Calculated properties

| crystal | functional | remark | result |
|---|---|---|---|
| a-Se-Te-S-Ge (27 at.% Te, 26 at.% S and 18 at.% Ge, balance Se) | r²SCAN+rVV10 | a learned potential made the glass | harmonic heat capacity (500 K) 0.308 J/(g K); harmonic heat capacity (600 K) 0.311 J/(g K) |
| a-In-Ga-Al-O (cation ratio In:Ga:Al = 59:22:19) | r²SCAN+rVV10 | a learned potential made the glass | harmonic heat capacity (100 K) 0.179 J/(g K); harmonic heat capacity (150 K) 0.264 J/(g K); harmonic heat capacity (200 K) 0.331 J/(g K); harmonic heat capacity (250 K) 0.381 J/(g K); harmonic heat capacity (300 K) 0.419 J/(g K); harmonic heat capacity (400 K) 0.467 J/(g K) |
| amorphous Si75Mg25 oxide | r²SCAN+rVV10 | a learned potential made the glass | harmonic heat capacity (500 K) 0.994 J/(g K); harmonic heat capacity (600 K) 1.05 J/(g K) |
| amorphous aluminum lutetium hafnium oxide (Lu/(Al+Lu+Hf) = 0.38, Hf/(Al+Lu+Hf) = 0.16) | r²SCAN+rVV10 | a learned potential made the glass | harmonic heat capacity (100 K) 0.141 J/(g K); harmonic heat capacity (150 K) 0.212 J/(g K); harmonic heat capacity (200 K) 0.271 J/(g K); harmonic heat capacity (250 K) 0.316 J/(g K); harmonic heat capacity (300 K) 0.351 J/(g K); harmonic heat capacity (400 K) 0.397 J/(g K) |